Task: estimate the rVV10 result for S3TeW2 [#12].
Answer: effective mass of electrons 0.59 m0